Task: estimate the HSE06 + Boltzmann transport with a constant relaxation time result for C14 Laves phase Pb2K (r2SCAN structure) (remark: the same calculation in r2SCAN missed its lab check on Hall coefficients for a constant mean free path).
Answer: ordinary weak-field Hall coefficient at 295 K (negative if electron-like) (field along a) -3.82 ×10⁻¹⁰ m³/C, ordinary weak-field Hall coefficient at 295 K (negative if electron-like) (field along c) 1.02 ×10⁻¹⁰ m³/C and ordinary weak-field Hall coefficient at 295 K (negative if electron-like) (averaged over directions) -2.21 ×10⁻¹⁰ m³/C

Task: estimate the HSE06 + Boltzmann transport with a constant relaxation time result for Bi2LaLi [P4/nmm, tetragonal] (r2SCAN structure) (remark: the same calculation in r2SCAN missed its lab check on Hall coefficients for a constant mean free path; without dispersion, so weakly bound layers or chains may lie too far apart; so anisotropic that a polycrystal's value can lie far from the mean).
Answer: ordinary weak-field Hall coefficient at 295 K (negative if electron-like) (field along a) -45.4 ×10⁻¹⁰ m³/C, ordinary weak-field Hall coefficient at 295 K (negative if electron-like) (field along c) 0.018 ×10⁻¹⁰ m³/C and ordinary weak-field Hall coefficient at 295 K (negative if electron-like) (averaged over directions) -30.3 ×10⁻¹⁰ m³/C

Task: estimate the r2SCAN + Boltzmann transport with a constant relaxation time result for B2 ZnAu (r2SCAN structure) (remark: this method missed its lab check on Hall coefficients for a constant mean free path; the lattice has imaginary phonons at 295 K in one or more functionals).
Answer: ordinary weak-field Hall coefficient at 295 K (negative if electron-like) 0.143 ×10⁻¹⁰ m³/C

Q: What does HSE06 + Boltzmann transport with a constant mean free path give for LuPt2Si [Pnma] (r2SCAN structure, axes c < b < a) (remark: the same calculation in r2SCAN missed its lab check)?
A: The ordinary weak-field Hall coefficient at 295 K (negative if electron-like) (field along a) is -3.06 ×10⁻¹⁰ m³/C, the ordinary weak-field Hall coefficient at 295 K (negative if electron-like) (field along b) is -7.30 ×10⁻¹⁰ m³/C, the ordinary weak-field Hall coefficient at 295 K (negative if electron-like) (field along c) is -2.69 ×10⁻¹⁰ m³/C and the ordinary weak-field Hall coefficient at 295 K (negative if electron-like) (averaged over directions) is -4.35 ×10⁻¹⁰ m³/C.

Q: What does LAK + Boltzmann transport with a constant mean free path give for In4PdCa [Cmcm, orthorhombic] (r2SCAN structure, axes a < c < b) (remark: the same calculation in r2SCAN missed its lab check)?
A: The ordinary weak-field Hall coefficient at 295 K (negative if electron-like) (field along a) is 3.05 ×10⁻¹⁰ m³/C, the ordinary weak-field Hall coefficient at 295 K (negative if electron-like) (field along b) is 0.594 ×10⁻¹⁰ m³/C, the ordinary weak-field Hall coefficient at 295 K (negative if electron-like) (field along c) is 3.27 ×10⁻¹⁰ m³/C and the ordinary weak-field Hall coefficient at 295 K (negative if electron-like) (averaged over directions) is 2.31 ×10⁻¹⁰ m³/C.

Q: What does PBEsol + Boltzmann transport with a constant relaxation time give for Al13Ba7 [P-3m1, trigonal] (r2SCAN structure) (remark: the same calculation in r2SCAN missed its lab check on Hall coefficients for a constant mean free path; a component's sign depends on the scattering that is assumed; so anisotropic that a polycrystal's value can lie far from the mean)?
A: The ordinary weak-field Hall coefficient at 295 K (negative if electron-like) (field along a) is 8.85 ×10⁻¹⁰ m³/C, the ordinary weak-field Hall coefficient at 295 K (negative if electron-like) (field along c) is -2.04 ×10⁻¹⁰ m³/C and the ordinary weak-field Hall coefficient at 295 K (negative if electron-like) (averaged over directions) is 5.22 ×10⁻¹⁰ m³/C.

Q: What does LAK + Boltzmann transport with a constant mean free path give for W2B [I4/mcm] (r2SCAN structure) (remark: the same calculation in r2SCAN missed its lab check; the lattice has imaginary phonons at 295 K in one or more functionals)?
A: The ordinary weak-field Hall coefficient at 295 K (negative if electron-like) (field along a) is -2.62 ×10⁻¹⁰ m³/C, the ordinary weak-field Hall coefficient at 295 K (negative if electron-like) (field along c) is -0.732 ×10⁻¹⁰ m³/C and the ordinary weak-field Hall coefficient at 295 K (negative if electron-like) (averaged over directions) is -1.99 ×10⁻¹⁰ m³/C.

Task: estimate the LAK + Boltzmann transport with a constant mean free path result for Pd2BaSb2 [I4/mmm, tetragonal] (r2SCAN structure) (remark: the same calculation in r2SCAN missed its lab check; without dispersion, so weakly bound layers or chains may lie too far apart).
Answer: ordinary weak-field Hall coefficient at 295 K (negative if electron-like) (field along a) 0.977 ×10⁻¹⁰ m³/C, ordinary weak-field Hall coefficient at 295 K (negative if electron-like) (field along c) -0.689 ×10⁻¹⁰ m³/C and ordinary weak-field Hall coefficient at 295 K (negative if electron-like) (averaged over directions) 0.421 ×10⁻¹⁰ m³/C

Task: estimate the PBEsol + Boltzmann transport with a constant relaxation time result for La4B2CI5 [C2/m, monoclinic] (r2SCAN structure, axes b < c < a) (remark: the same calculation in r2SCAN missed its lab check on Hall coefficients for a constant mean free path; without dispersion, so weakly bound layers or chains may lie too far apart; a component's sign depends on the scattering that is assumed; so anisotropic that a polycrystal's value can lie far from the mean; numerically unsure, as it hardly conducts in one direction).
Answer: ordinary weak-field Hall coefficient at 295 K (negative if electron-like) (averaged over directions) -309 ×10⁻¹⁰ m³/C

Q: What does PBEsol + Boltzmann transport with a constant mean free path give for Ni9LaSi2 [I41/amd, tetragonal] (r2SCAN structure) (remark: the same calculation in r2SCAN missed its lab check; so anisotropic that a polycrystal's value can lie far from the mean)?
A: The ordinary weak-field Hall coefficient at 295 K (negative if electron-like) (field along a) is 0.874 ×10⁻¹⁰ m³/C, the ordinary weak-field Hall coefficient at 295 K (negative if electron-like) (field along c) is -2.76 ×10⁻¹⁰ m³/C and the ordinary weak-field Hall coefficient at 295 K (negative if electron-like) (averaged over directions) is -0.337 ×10⁻¹⁰ m³/C.

Task: estimate the PBEsol + Boltzmann transport with a constant mean free path result for Lu7Te [Cmcm, orthorhombic] (r2SCAN structure, axes a < b < c) (remark: the same calculation in r2SCAN missed its lab check; a lower, magnetic state may exist; so anisotropic that a polycrystal's value can lie far from the mean).
Answer: ordinary weak-field Hall coefficient at 295 K (negative if electron-like) (field along a) -25.7 ×10⁻¹⁰ m³/C, ordinary weak-field Hall coefficient at 295 K (negative if electron-like) (field along b) -0.860 ×10⁻¹⁰ m³/C, ordinary weak-field Hall coefficient at 295 K (negative if electron-like) (field along c) -3.50 ×10⁻¹⁰ m³/C and ordinary weak-field Hall coefficient at 295 K (negative if electron-like) (averaged over directions) -10.0 ×10⁻¹⁰ m³/C

Task: estimate the HSE06 + Boltzmann transport with a constant mean free path result for cubic Laves phase Pt2Na (r2SCAN structure) (remark: the same calculation in r2SCAN missed its lab check).
Answer: ordinary weak-field Hall coefficient at 295 K (negative if electron-like) 1.87 ×10⁻¹⁰ m³/C